N-doped Pca2₁ HfO2 with N substituting on 6.25% of the anion sublattice and compensating O vacancies on 3.12% of O sites, zero stress, Hf32O58N4 supercell, homogeneous switching via Pbcm with O atoms crossing the cation planes / HSE06 on r²SCAN+rVV10 geometries (remark: not checked against measurements) / energy barrier for polarization reversal: 219.3 meV per formula unit
a-Si3N4 (NH2 areal density = 4.3 nm⁻², NH areal density = 4.3 nm⁻²), etch step (*N)2(*NH)SiF + H2O(g) → (*N)(*NH)SiF(OH) + *NH (H2O breaking the Si-N back bond (to *N)), Si center, neighbors before reaction F (1.61 Å), N (1.70 Å), N (1.78 Å) and N (1.82 Å), scission of the 1.82 Å bond, 1.16 nm² cell / r²SCAN+rVV10 (remark: its edge-sharing tetrahedra may be unusually reactive; one patch of a glass that a learned potential made; one site of one small amorphous model; the surface is metastable, as it has a lower form) / r(Si–O) (newly formed bond, product): 1.63 Å / r(N–H) (newly formed bond, product): 1.02 Å
S + H dissociation channel of the isolated SH molecule / PBE0-D3(BJ)//ωB97X-D3(BJ) (remark: not checked against measurements) / BDE at 0 K: 3.60 eV
gas-phase reaction MgCl(NEt2) → MgCl + NEt2 / PBE0-D3(BJ) (remark: not checked against measurements) / bond-breaking enthalpy at 298 K: 274.5 kJ/mol / reaction entropy ΔSr (298 K, 1 bar): 160 J/(mol K)
H-saturated Si(111) (one H bonded to each top Si atom) after 3.5 HCl per nm² have been adsorbed, surface unit cell of 1.15 nm² / RPBE//r²SCAN+rVV10 (remark: a rebuilt layer, which a real surface needn't reach; r2SCAN+rVV10 missed its lab check on level shifts) / modification-induced vacuum level shift, measured against the potential deep inside the slab: 0.44 eV
BCl3 adsorbed on chlorinated monoclinic HfO2(-111), with 2.3 terminal Cl and 6.9 bridging Cl per nm², coverage 0.76 per nm², intact / RPBE-D3//r²SCAN+rVV10 (remark: not checked against measurements) / binding energy to the surface (negative if bound): -0.30 eV
amorphous MoO3, OH coverage 4.1 nm⁻² (native MoOx model), butanethiol adsorbed, lateral cell area 1.46 nm², under 10 Pa of gas / transition-state theory on optB88-vdW//r²SCAN+rVV10 (remark: not checked against measurements; one patch of a glass that a learned potential made) / log10(equilibrium coverage) of the molecularly adsorbed species at 250 °C, as a fraction of sites and with reactions neglected: -4.5
reaction H2O + SiF2(OH)(SiH3) → SiF2(OH)2 + SiH4 in aqueous solution, 1 molar in pure water, molecules treated as undissociated, explicit solvent omitted / PBE0-D3(BJ)/SMD//B3LYP-D4 (remark: checked against only a few measurements) / reaction free energy at 25 °C: -106.5 kJ/mol